At the DFT-PBEsol level, orthorhombic ordered In0.75Al0.25Sb0.75As0.25 (Pmm2) shows a speed of sound (longitudinal, polycrystalline) of 3.833 km s⁻¹, a v_t (polycrystal) of 2.092 km s⁻¹ and an elastic Debye temperature θ_D of 220.3 K.